Simulation summary

HISS run on corundum (aluminum oxide), nearest-neighbor Hf(Al)–H(i) pair, net spin 0 μB at charge +2 and 1 μB at charge +1, in a metastable form at charge +2 (remark: one charge is never the lowest (negative U); the pair isn't bound at some charges) finished: total mass-weighted distortion ΔQ (+2/+1) = 2.29 amu^½ Å, largest shift in atomic position between the relaxed +2 and +1 charge states = 1.12 Å
HSE06 hybrid DFT run on monoclinic HfO2 in P21/c, Si on Hf's site next to W on Hf's site, net spin 1 μB at charge -1 and 2 μB at charge -2, in a metastable form at charge -1 (remark: may be a broken-symmetry spin state) finished: total mass-weighted distortion ΔQ (-1/-2) = 3.71 amu^½ Å, largest shift in atomic position between the relaxed -1 and -2 charge states = 0.35 Å